Calculated properties

| formula | space group | case | theory | remark | result |
|---|---|---|---|---|---|
| reaction Pt(CH3)3(Cp)* → Pt(cyclo[CCHCHCHCH])(CH3)3* + H* on Si-terminated PtSi(011) (axes b < a < c) precovered with 15.8 Si per nm² | - | simulation cell of 1.58 nm² in the surface plane | harmonic transition-state theory on optB88-vdW//rev-vdW-DF2 | the same calculation in rev-vdW-DF2 missed its lab check on clean surfaces' barriers; the search may have missed a lower arrangement of the layer; the barrier may be far too high, as the top wasn't joined to the reactant; no saddle, as the path falls straight to the products; may be too fast, as any rise to the separated fragments isn't counted | lg(k_fwd/s⁻¹) at 200 °C 6.8; lg(k_fwd/s⁻¹) at 300 °C 7.8; lg(k_fwd/s⁻¹) at 400 °C 8.5; log10 of the reaction probability per gas-surface collision at 300 °C -3.8 |
| trigonal V2N | P-31m | cadmium replacing vanadium (Cd_{V}), chemical potentials bounded by the elemental phases or spontaneous vacancy formation, competing compounds not considered | RPBE on r2SCAN geometries | not checked against measurements | solution energy of Cd under V-rich conditions, relative to bulk Cd 4.25 eV; solution energy of Cd under N-rich conditions, relative to bulk Cd 2.98 eV |
| OH-terminated amorphous SiO2 (4.1 OH nm⁻²) | - | band of the antisymmetric N-C stretch of CH2 bonded to C and N (mixed with the skeletal bend at CH2 bonded to two C; 2 modes per cell) at the reacting site after the step O-H* + SiMe3(NC4H8) → O-SiMe2(NC4H8)* + CH4, lateral cell size 1.5 nm² | rev-vdW-DF2 | such values missed their lab check in r2SCAN+rVV10; one small patch, and a learned potential made the glass; the product may have lower forms | intensity-weighted band center in the harmonic approximation 1032 cm⁻¹ |
| monoclinic Ga2O3 | - | titanium-hydrogen pair (Ti_{Ga}–H_{i}), charge +1, spin 1/2, on the Ga site with 6 O at a mean 2.00 Å, about C1 symmetry, nucleus: Ti with 6 O at 1.95 to 2.21 Å, part of the defect and with the most spin | DD-PBE0 on HSE06 geometries | transition-metal guests' couplings missed their lab check; much of the isotropic part may be the PAW potential's error; the orbital term is left out, and may be large | A_iso(⁴⁷Ti) 44.9 MHz |
| 4H-SiC | - | magnesium-oxygen pair (Mg_{Si}–O_{i}), 4H polytype, charge +1, spin 1/2, on the quasi-cubic site of Si, about C1 symmetry, nucleus: O with 1 C at 1.31 Å, 1 Si at 1.70 Å and 1 Mg at 1.99 Å, part of the defect, 2.96 Å from the atom with the most spin | HSE | rough, as it's sensitive to the k-mesh | ¹⁷O Fermi contact term -0.79 MHz; ¹⁷O dipolar hyperfine coupling T (A∥ = a_iso + 2T) -1.12 MHz |
| amorphous Ga-Zn-O with Ga:Zn = 1:2 | - | O atom (bonded to 3 Ga at 1.83 to 1.88 Å), sample 3, generated by quenching, no defect introduced | HSE06 on r2SCAN geometries | such values missed their lab check; a learned potential made the glass | oxygen-17 quadrupolar coupling C_Q 5.42 MHz |
| oxygen vacancy with incorporated fluorine near the interface between amorphous Al2O3 and the amorphous SiO2 beneath it | - | 0.5 Å deep in a-Al2O3, measured from interface 2 | HSE | one site in one model; shallow levels aren't counted | thermodynamically stable charge state with E_F at the valence band maximum of amorphous Al2O3 1 e; equilibrium charge state at E_F = E_C in a-Al2O3 -1 e |
| equilibrium [WO3(OH)]⁻ + C3H6O3 ⇌ [WO2(C3H4O3)(OH)(H2O)]⁻ in aqueous solution | - | ligand, in any protonation state: L-lactate | ωB97M-V/C-PCM//B3LYP-D4 with no outer waters | not checked against measurements, and ωB97M-V/SMD's mean absolute error on binding constants is 9.3 log units | logarithm of the equilibrium constant (log_10 K) at 25 °C 7.7 |
| Si substituting for Cu at the metastable form of the coincidence interface of Al-terminated θ-CuAl2(001) with N-terminated WC-type TaN(0001) | - | one solute atom per 1.08 nm², matched at 3:15 surface cells, rotated by 15°, TaN strained by 0.1% and -3.7% | RPBE | not checked against measurements; an idealized interface, with no sites tried inside the TaN; the clean interface may be only metastable; a lower structure may exist | energy change on moving the solute from a substitutional site in bulk CuAl2 to the most stable segregation site -0.36 eV |
| polar o-HfO2 co-doped on the cation sublattice with Ba (3.12%) and Ta (6.25%) | - | fully relaxed at zero stress, one Hf29Ta2BaO64 special quasirandom structure, uniform switching path that exchanges the polar and spacer layers | r2SCAN+rVV10 | - | average relative displacement of anions and cations on polarization reversal 0.577 Å; effective charge of an anion over its travel -1.95 e |
| baddeleyite (ZrO2) | - | chlorine-hydrogen pair (Cl_{O}–H_{i}), charge +1, spin 1/2, on the O site with 3 Zr at a mean 2.09 Å, about C1 symmetry, nucleus: Cl with 3 Zr at 2.44 to 2.64 Å and 4 O at 2.65 to 2.81 Å, part of the defect, 2.44 Å from the atom with the most spin | DD-PBE0 on HSE06 geometries | this charge is never the stable one; the isotropic part lacks core polarization | ³⁵Cl isotropic HFCC -2.78 MHz; anisotropic HFCC b for ³⁵Cl (A∥ = a_iso + 2b) 0.90 MHz |
| sphalerite-type GaN with Ca and Sn occupying 25% and 25% of the cation sublattice, respectively | - | fully relaxed Ga24Ca12Sn12N48 supercell, one special quasi-random structure | DFT-LDA | not checked against measurements | ΔE relative to wurtzite 51.4 meV per formula unit |
| SiH4 adsorbed on Si-terminated tetragonal WSi2(112) precovered with 14.5 O per nm² | - | 1.24 nm² cell | rev-vdW-DF2 | this method missed its lab check on clean surfaces; the surface itself rearranges; the layer has a lower arrangement that the search missed; may include a further rebuilding of the surface | adsorption energy, with more negative values meaning stronger binding -0.34 eV |
| wurtzite GaN | P6_3mc | silicon-vacancy pair (Si_{Ga}–V_{Ga}), total spin moment of 1 μB in the +1 charge state and 2 μB in the 0 charge state | r²SCAN | the spin is unsure; may be a broken-symmetry spin state; such values missed their lab check | free-to-bound emission linewidth at 0 K (electron capture in charge state +1) 0.32 eV |
| the reaction WH2Cp2(g) + 5 HCHO(g) → W(s) + 5 C2H2(g) + 5 CO(g) + 6 H2(g) | - | - | RPBE//rev-vdW-DF2 | this method missed its lab check, putting depositions too far uphill | reaction energy without zero-point or thermal corrections 10.92 eV; reaction free energy ΔG(T = 200 °C, p_i = 1 bar for each gas) 2.64 eV; reaction free energy ΔG(T = 300 °C, p_i = 1 bar for each gas) 1.20 eV; reaction free energy ΔG(T = 400 °C, p_i = 1 bar for each gas) -0.27 eV |
| surface reaction O2(ad) → 2 O(ad) on Ru(0001) with coadsorbed PF3 (2.9 nm⁻²) | - | simulation cell of 1.02 nm² in the surface plane | RPBE//rev-vdW-DF2 | an adsorbed state may be short-lived; the saddle is mainly another motion than the bond's breaking | E_TS − E_IS, with the adsorbed reactant as initial state 0.20 eV |
| hydroxylated (0001) surface of wurtzite ZnO with 5.6 bridging OH groups per nm² | - | surface O atom (bonded to H and Zn, and to Zn of the adsorbate; donating an H bond to O; 0.6 Å above the adsorbate-free surface's top heavy atom) beside the adsorbed product of the step O-ZnEt* + H2O2 → O-Zn(OEt)* + H2O (earlier: ZnEt2 binds at O-H and loses Et as C2H6), θ = 0.92 nm⁻² | r2SCAN+rVV10 | the slab has an unscreened polarization field; the product may have lower forms | length of the O–H bond 0.97 Å; length of the O–Zn bond 1.98 Å; r(O_surf–Zn_ads) 1.91 Å; H···O hydrogen-bond length (as donor) 2.08 Å |
| a shorted capacitor of polar (Pca21) Hf0.5Zr0.5O2 (001) between W(110) electrodes | - | 8 cation planes thick, ordered alloy, bcc W strained to fit the film, abrupt single-domain model, polarization counted from cubic fluorite, with Mo in place of the metal of the electrode's first plane at its top interface | PBEsol with a finer k-mesh on r2SCAN+rVV10 geometries | not checked against measurements | net energy change on reversing the polarization from down to up 0.15 J m⁻² |
| clean InAs(111)B-2×2 | - | reaction Ga(CH3)3(g) → Ga(CH3)2* + CH3* (dissociative adsorption) at two atoms of one trimer (bare As and bare As), 1.92 nm² cell | transition-state theory on r2SCAN+rVV10 | this method missed its lab check on barriers | log10 of the rate in s⁻¹ per unoccupied site for gas-phase reactant at 1 Torr crossing the barrier at 400 °C -7.1; log10 of the rate in s⁻¹ per unoccupied site for gas-phase reactant at 1 Torr crossing the barrier at 550 °C -5.7; log10 of the rate in s⁻¹ per unoccupied site for gas-phase reactant at 1 Torr crossing the barrier at 700 °C -4.7; log10 of the rate constant in s⁻¹ from the adsorbed state at 400 °C 0.8; log10 of the rate constant in s⁻¹ from the adsorbed state at 550 °C 2.9; log10 of the rate constant in s⁻¹ from the adsorbed state at 700 °C 4.3 |
| amorphous In-Ga-Zn oxide (In:Ga:Zn = 1:4:1) | - | O atom (bonded to 3 Ga; 2.62 Å from the defect) at an O vacancy holding one H (charge -1; as H on metal; the missing O was bonded to 2 Ga and 1 Zn; nearest metals Ga at 1.3 Å, Ga at 1.7 Å, Zn at 2.1 Å, Ga at 3.0 Å and Ga at 3.5 Å) | r²SCAN | such values missed their lab check; a learned potential made the glass; metals trap two of the electrons, and in HSE06 such forms are almost never as stable as charge +1 | oxygen-17 quadrupolar coupling C_Q 5.39 MHz; EFG asymmetry parameter η 0.17 |
| an O vacancy near the interface of GeO2 on Ge(110) | - | 5.2 Å into the amorphous GeO2 from interface 1, at a site bonded to 2 Ge | HSE | one site in one model; one charge is only metastable; this method missed its lab check; includes rebonding | ΔQ between the relaxed geometries of charge states +1 and 0 16.4 amu^½ Å |
| orthorhombic IrSi | Pnma | gallium replacing silicon (Ga_{Si}) | PBEsol on r2SCAN geometries | not checked against measurements | solution energy of Ga relative to bulk Ga and bulk Si 0.88 eV |
| La2O3(0001) (hexagonal phase, clean surface) | - | surface O atom (bonded to 4 La; 0.9 Å below the adsorbate-free surface's top heavy atom) beside reacted HBr (split into Br (on La) and H (on O)), θ = 0.83 nm⁻² | r2SCAN ΔSCF on r2SCAN+rVV10 geometries | its lab check passed, but had no case like this; other products may be lower; a little less sure, as it converged slowly | BE(O 1s) relative to E_vac of the surface prior to adsorption (single-line experimental calibration) 532.97 eV |
| zinc-blende SiGe | F-43m | phosphorus-antimony pair (P_{Ge}–Sb_{Si}), an ordered alloy, charge +1, spin 1/2, about C3v symmetry, nucleus: Ge with 3 Si at 2.38 to 2.39 Å and 1 Sb at 2.61 Å, 4.43 Å from the atom with the most spin, mean of 3 alike | r2SCAN on HSE06 geometries | - | ∫(ρ↑ − ρ↓) dV over the atom's Voronoi cell 0.041 electrons |